First-principles data

When Zr-doped Pca21 HfO2, 25% of cation sites, with (010)-layered dopants occupying adjacent cation planes in sequence (Hf24Zr8O64 supercell, cell shape and volume relaxed to zero stress) is calculated with r²SCAN+rVV10, the mean Bader charge on Zr atoms is 2.69 e, the mean Bader charge on Hf atoms is 2.73 e and the mean Bader charge on O atoms is -1.36 e.
We ran HSE06 (partly with r²SCAN force constants) + T-matrix and Boltzmann transport on a B interstitial defect (B_i) in 3C-silicon carbide (1E20 defects/cc, defect charge +1, free-carrier scattering off) (remark: the same calculation in r2SCAN missed its lab check on dopants that give free carriers; the defect's scattering is probably a little low; from a small supercell, whose images affect the defect strongly) and found that its mean defect-induced phonon scattering rate at 2 THz is 0.086 ns⁻¹, its mean defect-induced phonon scattering rate at 3 THz is 0.49 ns⁻¹, its mean defect-induced phonon scattering rate at 4 THz is 1.9 ns⁻¹, its mean defect-induced phonon scattering rate at 6 THz is 22 ns⁻¹, its mean defect-induced phonon scattering rate at 8 THz is 110 ns⁻¹ and its mean defect-induced phonon scattering rate at 12 THz is 110 ns⁻¹.
When LiPt (space group P-6m2) is calculated with PBEsol (remark: not checked against measurements), the resistivity–mean free path product for transport along a, constant-λ approximation is 7.27 ×10⁻¹⁶ Ω m², the c-axis ρ₀λ figure of merit in the constant-mean-free-path approximation is 29.3 ×10⁻¹⁶ Ω m² and the orientation-averaged ρ₀λ figure of merit in the constant-mean-free-path approximation is 9.70 ×10⁻¹⁶ Ω m².
When polar orthorhombic (Pca21) ZrO2 with Ba on 6.25% of the cation sites and compensating vacancies on 3.12% of the O sites ((001) film, equibiaxial strain -2%, one SQS realization, cell contents Zr30Ba2O62) is calculated with r2SCAN (remark: not checked against measurements), the one third of the trace of the static dielectric tensor at fixed strain is 24.7, the through-thickness static dielectric constant at fixed strain is 29.0, the mean electronic dielectric constant is 4.98, the κ along the long axis a (static, fixed strain) is 21.4, the b-axis static k value at fixed strain is 23.9 and the clamped static relative permittivity along the polar axis c is 29.0.
When the Σ9 (221)[1-10] symmetric tilt grain boundary in L12 Al3Sc is calculated with LAK + Landauer transport (remark: the same calculation in r2SCAN missed its lab check on pure metals' clean boundaries), the area-specific resistance is 1.77 fΩ m², the mean electron reflectivity is 49.6 % and the Landauer conductance per unit area is 0.2811 ×10¹⁵ S/m².
We ran harmonic transition-state theory on optB88-vdW//rev-vdW-DF2 on CO loss from cyclo[C(CO)CHCHCHCH]* on Rh(211) to give cyclo[CCHCHCHCH]* and CO* (remark: the same calculation in rev-vdW-DF2 missed its lab check on barriers) and found that its log10(kf/s⁻¹) at 200 °C is 6.5, its log10(kf/s⁻¹) at 300 °C is 7.8, its log10(kf/s⁻¹) at 400 °C is 8.7, its log₁₀(k_−1/s⁻¹), reverse step, per site with θ = 1 for each reacting adsorbate, T = 300 °C is 0.4 and its log10 of the reaction probability per gas-surface collision at 300 °C is 0.0.
We ran B2GP-PLYP-D3(BJ)//ωB97X-D3(BJ) on the gas-phase dissociative electron attachment e⁻ + CFCl → CF + Cl⁻ (remark: not checked against measurements) and found that its thermochemical reaction threshold ΔE(0 K) is -0.23 eV.
When the gas-phase reaction HfCl → Hf + Cl is calculated with ωB97M(2)//PBE0-D3(BJ) (remark: not checked against measurements; spin-orbit coupling is treated only roughly), the reaction enthalpy for bond cleavage at 298 K is 472.8 kJ mol⁻¹.
We ran HSE06 on r²SCAN+rVV10 geometries on h-BN-like Al0.67Sc0.33N with 16.7% Ga substitution on the cation sublattice, layers constrained to be planar (pinned to the wurtzite polymorph's (0001) surface mesh, biaxial in-plane strain of 0%, cation disorder from a single Al24Sc16Ga8N48 SQS) (remark: not checked against measurements) and found that its energy of the highest occupied state measured from the wurtzite film's, with the anions as the common reference is 1.33 eV and its energy of the lowest unoccupied state measured from the wurtzite film's, with the anions as the common reference is -0.52 eV.
When the band of the Ru-O stretch of O bonded to Mo and Ru (the lower in wavenumber of 2 such; one mode per cell) at the reacting site after the step MoO2Cl2 → MoO2Cl* + Cl* on clean Ru(0001) (cell covering 1.0 square nanometres) is calculated with r²SCAN+rVV10 (remark: the product may have lower forms), the bond length averaged over the stretching bonds is 2.086 Å, the longitudinal Cartesian force constant between the bonded atoms is 6.5 eV/Å² and the band composition (share of the assigned motion) is 70 %.
When SiHF2* on Si-terminated t-WSi2(112) is calculated with rev-vdW-DF2, the net atoms-in-molecules (AIM) charge of the adsorbate is -0.11 e, the work-function difference between the surface with and without the adsorbate, one adsorbate per 1.24 nm² is 0.32 eV and the harmonic ν_max of the adsorbate is 2149 cm^-1.
We ran r2SCAN on Si3Ge (P-4m2) with N on 12.5% of the Ge sites (1.5×10²¹ cm⁻³) (ordered alloy, periodic array of neutral dopants, at the undoped r2SCAN lattice, site symmetry m, no spin-orbit coupling) (remark: not checked against measurements; another form is close in energy, and other methods may prefer it) and found that its doping-induced energy shift of the lowest VBM sublevel, minority spin is -0.143 eV, its minority-spin spectral weight of the lowest level of the split valence band edge is 45 %, its doping-induced shift of the second-lowest level of the split valence band edge (minority spin) is -0.062 eV and its host VBM character of the second-lowest VBM-derived minority-spin level is 30 %.
We ran LAK on Zr2Al3 (space group #43) (after r2SCAN structural relaxation, unit cell with c < a < b) and found that its ballistic conductance per unit area across the (001) plane is 0.480 ×10¹⁵ S/m², its ballistic conductance per unit area across the (100) plane is 0.358 ×10¹⁵ S/m², its ballistic conductance per unit area across the (010) plane is 0.309 ×10¹⁵ S/m², its ballistic conductance per unit area across the (110) plane is 0.337 ×10¹⁵ S/m², its ballistic conductance per unit area across the (101) plane is 0.443 ×10¹⁵ S/m² and its ballistic conductance per unit area across the (011) plane is 0.458 ×10¹⁵ S/m².
We ran r²SCAN+rVV10 on monoclinic (P21/c) ZrO2 with La on 6.25% of the cation sites and Ta on 6.25% of the cation sites (clamped to the polar phase's (001) plane at -2% biaxial strain, in its own lowest orientation, one quasi-random Zr28La2Ta2O64 cell) and found that its V per cation is 34.49 Å3 and its σ∥ (mean in-plane stress, tensile positive) is -9.3 GPa.
We ran HSE06 on Hf0.5Zr0.5O2 in the polar orthorhombic Pca2_1 structure with Al replacing 6.25% and Sc replacing 6.25% of the cations, charge-balanced by vacancies on 3.12% of the O sites (cell and ions relaxed to zero stress, single Hf14Zr14Al2Sc2O62 SQS cell) (remark: not checked against measurements; a more distorted form of the stress-free polar phase is lower) and found that its mean electronic dielectric constant is 4.42.
We ran optB88-vdW//rev-vdW-DF2 on CH2NH2* dissociation to CHNH2* + H* on Ni-terminated δ-Ni2Si(100) (cell axes ordered b < a < c) (remark: the same calculation in rev-vdW-DF2 missed its lab check) and found that its barrier height from the adsorbed reactant to the transition state is 0.89 eV.
When an m-HfO2 (010) slab in vacuum (P21/c, 6 cation layers) (each face with 1 O exchanged for NH per 26 Å²) is calculated with r²SCAN on r²SCAN+rVV10 geometries (remark: not checked against measurements; sensitive to the arrangement of H), the unsigned vacuum potential jump ΔV_vac between opposite faces is 0.00 eV.
When splitting of chemisorbed AlFI into adsorbed AlF and an iodine adatom on Al-terminated Al3Ta(110) is calculated with optB88-vdW//rev-vdW-DF2 (remark: the same calculation in rev-vdW-DF2 missed its lab check; the saddle has no imaginary mode on a rigid slab), the barrier height from the adsorbed reactant to the transition state is 0.62 eV.
When the homogeneous gas reaction in which MoF6 and AlI3 swap ligands to yield MoF5I and AlFI2 is calculated with ωB97X-D3(BJ), the entropy of reaction at 298 K and 1 bar is 28.5 J/(mol K) and the ΔZPVE from reactants to products is -1.4 kJ mol⁻¹.
We ran PBEsol on the band of the Si-B stretch of BH2 bonded to Si (mixed with the motion of the slab's own bonds; one mode per cell) at the reacting site after the step BH3(g) → BH2* + H* (at an adatom and the nearest rest atom (bare Si and bare Si)) on clean Si(111)-2×2 with adatoms (cell covering 1.5 square nanometres) (remark: the product may have lower forms) and found that its bond length averaged over the stretching bonds is 1.932 Å.
We ran a collision-limit estimate on PBE0-D3(BJ) on the gas-phase reaction [Hf(NCO)4]2 → 2 Hf(NCO)4 (remark: not checked against measurements) and found that its log10(k∞,max/s⁻¹) at 200 °C is 8.6, its log10(k∞,max/s⁻¹) at 300 °C is 10.3 and its log10(k∞,max/s⁻¹) at 400 °C is 11.5.
We ran r2SCAN on titanium nitride (space group #225) (under (111)[-1-12] shear, all other stress components relaxed) (remark: past the first instability in r2SCAN) and found that its strain normal to the shear plane at 17.5% shear strain is 2.9 %, its strain normal to the shear plane at 21% shear strain is 4.1 %, its strain normal to the shear plane at 24.5% shear strain is 5.4 % and its strain normal to the shear plane at 28% shear strain is 6.8 %.
When a Si dangling bond (backed by three N) with added Cl near the interface of SiO2 on Si3N4 (6.8 Å into the amorphous Si3N4 from interface 1) is calculated with HISS (remark: one site in one model; the site was built around H, so may be tight; a lower structure may be missing; not checked against measurements), the Cl binding energy at fixed charge state q = +1 (free-atom reference, positive = bound) is 0.09 eV, the binding energy of Cl relative to a free Cl atom (positive if bound), Fermi level at midgap of amorphous Si3N4 is 2.13 eV and the binding energy Eb referenced to an isolated Cl atom, positive for a bound state, for the Fermi level at the conduction band minimum of amorphous Si3N4 is 2.33 eV.
When the I⁻ + FeI⁺ ion-pair channel of gas-phase FeI2 under electron impact is calculated with B2GP-PLYP-D3(BJ)//ωB97X-D3(BJ) (remark: not checked against measurements), the thermochemical reaction threshold ΔE(0 K) is 8.10 eV.